A sheet of rhombohedral CaMgSbI (space group R-3m) (1-layer) was studied in MACE-MPA-0+D3(BJ) (machine-learned potential), where its ΔHf equals -1.2 eV per atom.
monoclinic Y2CoGa2 (space group C2/m) was studied in r2SCAN (remark: doubtful: it includes the strain energy of another functional's geometry), where its ΔHf equals -0.6 eV per atom.
Within PBEsol, orthorhombic CsTl4I5 (space group Immm) is found to have a ΔHf of -0.9 eV per atom.
Cu2TaNb3Sb6 (space group Fmm2) was studied in r2SCAN, where its ΔHf equals -0.2 eV per atom.